Computed values

formula	system	theory	ΔS_rxn at 298 K and 1 bar [J/(mol K)]	ΣZPE(products) − ΣZPE(reactants) [kJ mol⁻¹]
the gas-phase reaction Si(OCH3)3(CH2CH2CH3) + Si(CH3)(OSiH3)3 → Si(CH3)(OCH3)2(CH2CH2CH3) + Si(OCH3)(OSiH3)3	second reactant: a molecular model of a methyl; surface modeled: a low-k organosilicate	ωB97X-D3(BJ)	21.9	-1.6
the gas-phase reaction Si(CH3)2(N(CH3)2)2 + Si(NH2)(OSiH3)3 → Si(CH3)2(N(CH3)2)(NHSi(OSiH3)3) + HN(CH3)2	second reactant: a molecular model of an amino group on oxide; surface modeled: silicon oxynitride	ωB97X-D3(BJ)	-50.9	6.9